First-principles data

formula	symmetry	functional	result
Au3InAl	P21/m, monoclinic	DFT (r2SCAN)	V_zz(In) -11.8 ×10²¹ V/m²; EFG asymmetry (In) 0.81; magnitude of the In quadrupole coupling constant 221 MHz; highest NQR transition frequency for In 34.7 MHz; V_zz(Al) -0.98 ×10²¹ V/m²; EFG asymmetry (Al) 0.58
Ba2CeSbO6	C2/m, monoclinic	r2SCAN+U	V_zz(Ba) -3.45 ×10²¹ V/m²; EFG asymmetry (Ba) 0.65; magnitude of the Ba quadrupole coupling constant 19.7 MHz; highest NQR transition frequency for Ba 10.5 MHz; V_zz(Sb) 0.22 ×10²¹ V/m²; EFG asymmetry (Sb) 0.98